Simulation summary

Within r2SCAN-L, Zr4CN3 in Pmmm is found to have an E_form of -1.70 eV per atom.
SrZnCu2As2 in P-3m1 was studied in HSE06, where its E_form equals -0.52 eV per atom.
CaMgTi4O8 in Amm2 was studied in SOGGA11, where its E_form equals -2.47 eV per atom.
Within PBEsol, TaNbRu2 in Imma, orthorhombic is found to have an E_form of -0.26 eV per atom.
Within r2SCAN, MnAg2AuS4 in I-42m, tetragonal is found to have an E_form of -0.24 eV per atom.
Within PBEsol, InGa4Sb3As2 in R3m, rhombohedral is found to have an E_form of -0.12 eV per atom.
Within HSE06, Ni2PtAl3 in Cmmm, orthorhombic is found to have an E_form of -0.85 eV per atom.
AuCoS2 in P6_3/mmc, hexagonal was studied in r2SCAN, where its E_form equals -0.47 eV per atom.
Within PBEsol, Sn2Bi2Te4S in Cm, monoclinic is found to have an E_form of -0.21 eV per atom.
PtSiO3 in C2/m, monoclinic was studied in LDA (remark: doubtful: it includes the strain energy of another functional's geometry), where its E_form equals -1.85 eV per atom.
NaLi2O3 in R32, rhombohedral was studied in r2SCAN, where its E_form equals -1.27 eV per atom.
Within r2SCAN, La3Y3Zn3Mg2Al in Imm2, orthorhombic is found to have an E_form of -0.26 eV per atom.
Within PET-OMAD-S (machine-learned potential), WIr in P4/mmm, tetragonal is found to have an E_form of -0.28 eV per atom.
Within r2SCAN, Ba2Y2AgAuSe2Te4 in Amm2, orthorhombic is found to have an E_form of -1.58 eV per atom.
Ca3Pd2Au in P4/mmm was studied in LDA (remark: doubtful: it includes the strain energy of another functional's geometry), where its E_form equals -0.71 eV per atom.
Within PBEsol, HfTi2GeO8 in Pmmm, orthorhombic is found to have an E_form of -2.81 eV per atom.
Within rSCAN, AuCd2GaTe4 in I-42m, tetragonal (remark: doubtful: it includes the strain energy of another functional's geometry) is found to have an E_form of -0.41 eV per atom.
Within r2SCAN, Rb4SSe in R-3m is found to have an E_form of -1.24 eV per atom.
SrGeF6 in Fm-3m was studied in SevenNet-0 (machine-learned potential), where its E_form equals -3.03 eV per atom.
Within HSE06, CaAuLi in Imm2, orthorhombic is found to have an E_form of -0.51 eV per atom.
Within PBEsol, Ti2MoAl in Fm-3m, cubic is found to have an E_form of -0.32 eV per atom.
cubic perovskite strontium metasilicate was studied in RPA@r2SCAN, where its E_form equals -3.06 eV per atom. Experiment gives SrSiO3 (C2/c) a formation enthalpy of -1633.9 kJ/mol (298 K).
Sn7S2Se2Te3 in C2/m, monoclinic was studied in HSE06, where its E_form equals -0.31 eV per atom.
SnGe7Pb4 in P3m1, trigonal was studied in r2SCAN, where its E_form equals 0.24 eV per atom.